Calculated properties

Formula & Case & Functional & Remark & Result \\
\hline
dissociation of adsorbed AlF3 into adsorbed AlF2 and F on Rh(100) & - & harmonic transition-state theory on rev-vdW-DF2 & this method missed its lab check on barriers & log10(kf/s⁻¹) at 200 °C 3.5; log10(kf/s⁻¹) at 300 °C 5.1; log10(kf/s⁻¹) at 400 °C 6.3; lg(k_rev/s⁻¹) at 300 °C, site-normalised, unit coverages 11.2; log10 of the reaction probability per incident gas molecule at 300 °C -0.1 \\
the reaction Si2Cl6* → 2 SiCl3* on Si-terminated Mo3Si(110) precovered with 3.0 PF3 per nm² & 1.35 nm² cell & harmonic transition-state theory on RPBE//rev-vdW-DF2 & the layer rearranges into a higher form than its reference, and a lower one may exist; only an estimate, as no saddle converged; may be too fast, as any rise to the separated fragments isn't counted; the reactant is unbound in this method, so this means little & log10(kf/s⁻¹) at 200 °C -11.6; log10(kf/s⁻¹) at 300 °C -7.4; log10(kf/s⁻¹) at 400 °C -4.4 \\
reaction Ti(N(CH3)2)Cl* → Ti(N(CH3)2)* + Cl* on Si/Ti-terminated C54-TiSi2(131) (axes a < b < c) & - & harmonic transition-state theory on RPBE//rev-vdW-DF2 & the saddle has no imaginary mode on a rigid slab & log10(kf/s⁻¹) at 200 °C -1.8; log10(kf/s⁻¹) at 300 °C 0.7; log10(kf/s⁻¹) at 400 °C 2.5; lg(k_rev/s⁻¹) at 300 °C, site-normalised, unit coverages 9.5 \\
cleavage of chlorine from surface-bound SiCl2N(CH3)2, with SiClN(CH3)2 and Cl both staying adsorbed, on Mo5Si3(110) terminated by silicon & - & harmonic transition-state theory on r2SCAN+rVV10//rev-vdW-DF2 & the same calculation in rev-vdW-DF2 missed its lab check on barriers & log10(kf/s⁻¹) at 200 °C 7.8; log10(kf/s⁻¹) at 300 °C 8.8; log10(kf/s⁻¹) at 400 °C 9.4; lg(k_rev/s⁻¹) at 300 °C, site-normalised, unit coverages 2.4 \\
Ir(CH2CHCH2)(CO)* dissociation into Ir(CH2CHCH2)* and CO* on Ir(100) & - & harmonic transition-state theory on RPBE//rev-vdW-DF2 & - & log10(kf/s⁻¹) at 200 °C 12.7; log10(kf/s⁻¹) at 300 °C 12.9; log10(kf/s⁻¹) at 400 °C 13.0; lg(k_rev/s⁻¹) at 300 °C, site-normalised, unit coverages 11.2 \\
SiCl4* dissociation into SiCl3* and Cl* on Si-terminated NbSi2(10-12) with 6.5 preadsorbed Br atoms per nm² & 1.53 nm² surface supercell & harmonic transition-state theory on optB88-vdW//rev-vdW-DF2 & the same calculation in rev-vdW-DF2 missed its lab check on clean surfaces' barriers; the surface itself rearranges; the layer rearranges into a higher form than its reference, and a lower one may exist; DFT didn't follow the whole path; may be too fast, as any rise to the separated fragments isn't counted & log10(kf/s⁻¹) at 200 °C -16.8; log10(kf/s⁻¹) at 300 °C -11.8; log10(kf/s⁻¹) at 400 °C -8.2; log10 of the unblocked reaction probability per gas-surface encounter at 300 °C (no blocking by the layer) -23.6 \\
reaction Cu(hfac)(cod)* + O* → Cu(cyclo[CH2CH2CHCHCH2CHCHCH])(hfac)* + OH* on Cu(111) & cod: 1,5-cyclooctadiene, hfac: hexafluoroacetylacetonate & harmonic transition-state theory on rev-vdW-DF2 & this method missed its lab check on barriers; a lower minimum lies just before the saddle & log₁₀(k1/s⁻¹), forward step, per site with θ = 1 for each adsorbed reactant, T = 200 °C 8.3; log₁₀(k1/s⁻¹), forward step, per site with θ = 1 for each adsorbed reactant, T = 300 °C 9.1; log₁₀(k1/s⁻¹), forward step, per site with θ = 1 for each adsorbed reactant, T = 400 °C 9.7 \\
O3(a) → O2(a) + O(a) on the Ru(0001) surface with a preadsorbed chlorine density of 5.9 atoms/nm² & 1.02 nm² surface supercell & harmonic transition-state theory on RPBE//rev-vdW-DF2 & an adsorbed state may be short-lived; it may split as it lands; no saddle, as the path falls straight to the products & log10(kf/s⁻¹) at 200 °C 12.5; log10(kf/s⁻¹) at 300 °C 12.5; log10(kf/s⁻¹) at 400 °C 12.5 \\
the reaction Si2Cl6* → 2 SiCl3* on Si-terminated TaSi2(10-12) precovered with 6.5 Br per nm² & 1.53 nm² cell & harmonic transition-state theory on rev-vdW-DF2 & this method missed its lab check on clean surfaces' barriers; the surface itself rearranges; the layer rearranges into a higher form than its reference, and a lower one may exist; may be too fast, as any rise to the separated fragments isn't counted; further bonds break past the saddle & log10(kf/s⁻¹) at 200 °C -20.6; log10(kf/s⁻¹) at 300 °C -14.7; log10(kf/s⁻¹) at 400 °C -10.6; log10 of the unblocked reaction probability per gas-surface encounter at 300 °C (no blocking by the layer) -28.4 \\
bond cleavage in adsorbed MoOBr4 yielding MoBr4* + O* on the Mo/Si termination of tetragonal MoSi2(110) & - & harmonic transition-state theory on RPBE//rev-vdW-DF2 & - & log10(kf/s⁻¹) at 200 °C 4.3; log10(kf/s⁻¹) at 300 °C 5.8; log10(kf/s⁻¹) at 400 °C 6.8; lg(k_rev/s⁻¹) at 300 °C, site-normalised, unit coverages 1.2; log10 of the reaction probability per incident gas molecule at 300 °C 0.0 \\
SiH3SiH2* → SiH3* + SiH2* on the Si-terminated HfSi(210) surface (b < c < a) & - & harmonic transition-state theory on optB88-vdW//rev-vdW-DF2 & the same calculation in rev-vdW-DF2 missed its lab check on barriers; an adsorbate has partly split & log10(kf/s⁻¹) at 200 °C 5.2; log10(kf/s⁻¹) at 300 °C 6.6; log10(kf/s⁻¹) at 400 °C 7.5 \\
elementary step SiH2Cl2* → SiHCl2* + H* on NiSi(111) (Ni/Si termination) precovered with 1.9 cyclopentadienyl (Cp) per nm² & 1.54 nm² surface supercell & harmonic transition-state theory on optB88-vdW//rev-vdW-DF2 & the same calculation in rev-vdW-DF2 missed its lab check on clean surfaces' barriers; an adsorbed state may be short-lived; getting through the layer probably has a higher barrier; no saddle, as the path falls straight to the products & log10(kf/s⁻¹) at 200 °C 10.9; log10(kf/s⁻¹) at 300 °C 11.0; log10(kf/s⁻¹) at 400 °C 11.0 \\
Ni(CH2CHCH2)2* dissociation into Ni(CH2CHCH2)(CH2CHCH)* and H* on Si-terminated NiSi2(111) with 7.8 preadsorbed Cl atoms per nm² & 1.15 nm² surface supercell & harmonic transition-state theory on RPBE//rev-vdW-DF2 & it may split as it lands; the surface itself rearranges; the layer rearranges into a higher form than its reference, and a lower one may exist; may be too fast, as any rise to the separated fragments isn't counted & log10(kf/s⁻¹) at 200 °C -21.5; log10(kf/s⁻¹) at 300 °C -15.6; log10(kf/s⁻¹) at 400 °C -11.5 \\
SiH4(a) → SiH3(a) + H(a) on the Mo(321) surface with a preadsorbed chlorine density of 7.2 atoms/nm² & 1.11 nm² surface supercell & harmonic transition-state theory on rev-vdW-DF2 & this method missed its lab check on clean surfaces' barriers; an adsorbed state may be short-lived; it may split as it lands & log10(kf/s⁻¹) at 200 °C 13.0; log10(kf/s⁻¹) at 300 °C 13.1; log10(kf/s⁻¹) at 400 °C 13.1 \\
dissociation of cyclic CH(SiI3)CHCHCHCH* into (Cp)* + SiI3* on Co/Si-terminated CoSi2(110) & - & harmonic transition-state theory on r2SCAN+rVV10//rev-vdW-DF2 & the same calculation in rev-vdW-DF2 missed its lab check on barriers & log10(kf/s⁻¹) at 200 °C 2.9; log10(kf/s⁻¹) at 300 °C 5.0; log10(kf/s⁻¹) at 400 °C 6.4; lg(k_rev/s⁻¹) at 300 °C, site-normalised, unit coverages -5.6; log10 of the reaction probability per incident gas molecule at 300 °C 0.0 \\
the reaction Al(EtCp)Cl2* → Al(EtCp)Cl* + Cl* on Al/Co-terminated CoAl(110) & - & harmonic transition-state theory on optB88-vdW//rev-vdW-DF2 & the same calculation in rev-vdW-DF2 missed its lab check on barriers; an adsorbate's ring lies on the surface, and has nearly left its metal & log10(kf/s⁻¹) at 200 °C 11.4; log10(kf/s⁻¹) at 300 °C 11.6; log10(kf/s⁻¹) at 400 °C 11.8; lg(k_rev/s⁻¹) at 300 °C, site-normalised, unit coverages 10.5 \\